Computed values

formula & symmetry & case & functional & remark & average electron effective mass [mₑ] \\
\hline
Na2TlAs & P21/m & - & r2SCAN meta-GGA & - & 0.14 \\
CsPbInBr₅Cl & P1, #1 & - & GGA-PBEsol & - & 0.96 \\
SnSSe & C2/m, #12 & - & r2SCAN+D3(BJ) & doubtful & 0.63 \\
ordered Ba₂SiTe₃.₅S₀.₅ & Pm, #6 & - & TASK & - & 0.55 \\
N2SI2 & P21/c & - & MS1 & - & 2.12 \\
BaSrMgSi2O7 & P21 & - & r2SCAN meta-GGA & - & 0.46 \\
InGeBr₃ & R-3, #148 & - & optB88-vdW & doubtful & 0.49 \\
ordered ZnS₀.₂Te₀.₈ & Imm2, #44 & - & GGA-PBEsol & - & 0.10 \\
Rb₂InBiBr₄Cl₂ & P1, #1 & - & GGA-PBEsol & - & 0.28 \\
WMo2S4Te2 & Cm & sheet, 2 layers & r2SCAN+D3(BJ) & doubtful & 0.52 \\
SbSeCl & R-3m, #166 & two-dimensional structure, layer count 3 & HSE12+SOC & - & 0.20 \\
NaBa₃SrTa₃O₁₂ & R-3m, #166 & - & r2SCAN+rVV10 & - & 0.83 \\
CaZnSO & Pmm2, #25 & - & r2SCAN+rVV10 & - & 0.38 \\
B5P2AsSb2 & P1 & - & HLE16 & - & 0.33 \\
Mg2CdHgZn4Te8 & Amm2 & - & SG4 & - & 0.09 \\
Al₂TeSeS₃ & Cm, #8 & - & rev-vdW-DF2 & - & 0.24 \\
CrS₂ (chromium disulfide) & R3m, #160 & two-dimensional structure, 1-layer slab & HISS & - & 0.49 \\
ordered Al₀.₇₅Ga₀.₂₅P₀.₇₅Sb₀.₂₅ & Amm2, #38 & - & r2SCAN+rVV10+SOC & - & 0.31 \\
Cs₂Rb₂K₄PdPt₃Te₈ & P1, #1 & - & HSE06 hybrid DFT & doubtful & 0.48 \\
ordered HfS₀.₅Se₁.₅ & P2/m, #10 & two-dimensional structure, 1-layer slab & r2SCAN+D3(BJ) & - & 0.37 \\
RbNbI₆ & R-3, #148 & - & r2SCAN meta-GGA & doubtful & 1.20 \\
LiAg₃Cl₄ & I-42m, #121 & - & r2SCAN meta-GGA & - & 0.39 \\
Cs2RuO2Cl4 & I4/mmm & - & HSE06 hybrid DFT & doubtful & 8.99 \\
Sn₂WMo₂S₁₀ & Cm, #8 & - & rVV10 & - & 1.05 \\